| compound | system | functional | remark | thermodynamically stable charge state across the entire band gap of Si [e] |
|---|---|---|---|---|
| Si(001)/SiO2 interface, model 3 | Si dangling bond (backed by three Si, a centre of the Pb family) with added Cl near the interface, d_int = 0.9 Å (in Si, from interface #1) | HSE | one site in one model; shallow levels aren't counted; a lower structure may be missing | 0.00 |